{"formula": "a-Ag12S17Te71", "xc": "r2SCAN+rVV10", "remark": "a learned potential made the glass", "density ρ [g/cm³]": 5.798, "E [GPa]": 24.6, "average atomic coordination": 2.87, "mean bond length [Å]": 2.771, "formation energy E_f [eV/atom]": 0.0977}
{"formula": "amorphous Al72Si28 oxide", "xc": "r2SCAN with HSE06's shift", "remark": "a learned potential made the glass", "theoretical Tauc-plot optical bandgap [eV]": 5.96, "index of refraction at 633 nm": 1.617}
{"formula": "a-Si0.39Ca0.34Al0.27O1.525", "xc": "r2SCAN with HSE06's shift", "remark": "a learned potential made the glass", "theoretical Tauc-plot optical bandgap [eV]": 6.24, "index of refraction at 633 nm": 1.630}
{"formula": "a-Bi0.61Pb0.39O1.305", "xc": "r2SCAN+rVV10", "remark": "a learned potential made the glass", "density ρ [g/cm³]": 8.443, "E [GPa]": 33.2, "cation coordination number (mean)": 4.43, "mean bond length [Å]": 2.269, "formation energy E_f [eV/atom]": -1.24}